Calculated properties

compound & symmetry & system & theory & atomic volume [Å³/atom] \\
\hline
WCu$_3$ intermetallic & No. 221 & - & CHGNet 0.3.0 (machine-learned potential) & 12.7 \\
NbCo2Cu & Fm-3m & -1.5% biaxial strain in the (001) plane & mBEEF & 12.0 \\
Sc$_2$CuZn$_3$ intermetallic & No. 166 & - & DFT (PBEsol) & 15.7 \\
WMoN2 & Amm2 & - & PET-OMat-S (machine-learned potential) & 10.3 \\
molybdenum tin lead oxide Mo$_4$SnPb$_3$O$_{16}$ & No. 146 & - & HSE06 hybrid DFT & 17.6 \\
WV$_2$ intermetallic & No. 227 & - & DFT (PBEsol) & 13.8 \\
Hf$_6$NbCr$_2$In$_3$ intermetallic & No. 65 & - & MACE-MPA-0 (machine-learned potential) & 19.8 \\
MgLa$_2$Al intermetallic & No. 225 & - & HSE06 hybrid DFT & 29.1 \\